* PtCo3Ni (space group R3m), +0.75% [010] uniaxial strain: HSE06 net magnetization 1.5 Bohr magnetons per atom
* VS2, ultrathin sheet, constrained to the TaS2 lattice: PBEsol net magnetization 0.3 Bohr magnetons per atom
* LaFe4Al8 (space group I4/mmm), external pressure of 5 GPa: PBEsol+SOC net magnetization 0.4 Bohr magnetons per atom
* Cu5Co7 (space group P3m1), on the lattice of Ru5Co7: r2SCAN net magnetization 1.1 Bohr magnetons per atom
* Ta3W2Co (space group Cmmm): r2SCAN net magnetization 0.2 Bohr magnetons per atom
* Zr2OsCo (space group R-3m), under biaxial strain of +3% in the (110) plane: HSE06 (remark: not the ground state) net magnetization 0.0 Bohr magnetons per atom
* IrCo3 (space group Imm2): HSE06 net magnetization 1.7 Bohr magnetons per atom
* VCo6Ge (space group P4/mmm), under biaxial strain of -1% in the (001) plane: LDA net magnetization 0.4 Bohr magnetons per atom
* PuIn2 (space group Cmmm): HISS (remark: not the ground state) net magnetization 0.0 Bohr magnetons per atom
* NbCoPtAl (space group F-43m): PBEsol net magnetization 0.3 Bohr magnetons per atom
* FeSbO4 (space group C2): PBEsol net magnetization 0.0 Bohr magnetons per atom
* C12H11Cl3CoN6 (space group P-1), external pressure of 0.5 GPa: optB86b-vdW net magnetization 0.1 Bohr magnetons per atom
* UCo4B (space group P6/mmm): TM (remark: doubtful) net magnetization 0.1 Bohr magnetons per atom
* MnAlCl6 (space group C2/m): rev-vdW-DF2 net magnetization 0.5 Bohr magnetons per atom
* UPt4B (space group P6/mmm): LDA net magnetization 0.3 Bohr magnetons per atom
* MoMnNi6 (space group P-6m2): r2SCAN net magnetization 0.6 Bohr magnetons per atom
* FeNi3S4 (space group P-43m): TASK (remark: doubtful) net magnetization 0.0 Bohr magnetons per atom
* MnCo3Al2 (space group Cmmm), external pressure of 8 GPa: r2SCAN net magnetization 0.7 Bohr magnetons per atom
* Mn2Co3Ni5 (space group P4/mmm): optPBE-vdW net magnetization 1.1 Bohr magnetons per atom
* HfCo2Ga (space group Pm-3m): r2SCAN net magnetization 0.3 Bohr magnetons per atom; vs lab value: HfCo2Ga (L2_1, Fm-3m): saturation moment per atom = 0.135 μB
* Fe2CoMn3 (space group P2/m): PBEsol net magnetization 0.0 Bohr magnetons per atom
* Mn6NiAs2 (space group P-62m): PBEsol (remark: doubtful) net magnetization 0.2 Bohr magnetons per atom
* Sc5MnPd4 (space group P4/mmm), FM: PBEsol net magnetization 0.1 Bohr magnetons per atom
* Hf2SnV2Te10 (space group P-3m1): HSEsol net magnetization 0.2 Bohr magnetons per atom
* VI3, ultrathin sheet: PBEsol net magnetization 0.5 Bohr magnetons per atom
* NiCoPd3Al (space group P-6m2), constrained to the NiAuPd3Al lattice: PBEsol net magnetization 0.4 Bohr magnetons per atom
* LiFeF6 (space group R-3): PBEsol net magnetization 0.4 Bohr magnetons per atom
* Co3Ni (space group P4/mmm): HSE06 net magnetization 1.6 Bohr magnetons per atom
* CaNiO (space group P42/mmc), constrained to the CaNiN lattice: LDA net magnetization 0.0 Bohr magnetons per atom
* LuVNO (space group P4/mmm): TASK net magnetization 0.0 Bohr magnetons per atom
* ErTlS2 (space group R-3m): HISS net magnetization 0.8 Bohr magnetons per atom
* NiGeS3 (space group P-31m): HSE06 net magnetization 0.2 Bohr magnetons per atom